First-principles data

We ran r²SCAN+rVV10 on MnSbSe2 in P21/m and found that its magnetization M is 0.00 Bohr magnetons per atom.
We ran DFT-r2SCAN on K$_{2}$Pt$_{3}$PuO$_{12}$ in #166 and found that its magnetization M is 0.11 Bohr magnetons per atom.
When Fe$_{2}$RuRh$_{9}$ in #123 is calculated with DFT-r2SCAN, the magnetization M is 0.00 Bohr magnetons per atom.
We ran r²SCAN+rVV10 on CsRbNpCl6 in P-31c and found that its magnetization M is 0.33 Bohr magnetons per atom.
When CaLa2SnO in P4/mmm is calculated with r²SCAN+rVV10, the magnetization M is 0.12 Bohr magnetons per atom.
We ran DFT-r2SCAN on RhPt6In in C2/m and found that its magnetization M is 0.23 Bohr magnetons per atom.
When Ti$_{2}$NbAuC in #123 is calculated with DFT-r2SCAN, the magnetization M is 0.20 Bohr magnetons per atom.
We ran r²SCAN+U on Ca2Fe7O11 in C2/m and found that its magnetization M is 0.00 Bohr magnetons per atom.
We ran r²SCAN+rVV10 on Y$_{5}$PtBi$_{2}$ in #62 and found that its magnetization M is 0.14 Bohr magnetons per atom.
When V$_{5}$Au in #65 is calculated with DFT-r2SCAN, the magnetization M is 0.00 Bohr magnetons per atom.
We ran r²SCAN+rVV10 on KMnPaSe$_{4}$ in #11 and found that its magnetization M is 0.00 Bohr magnetons per atom.
When CsMnInI$_{4}$ in #11 is calculated with r²SCAN+U+rVV10, the magnetization M is 0.00 Bohr magnetons per atom.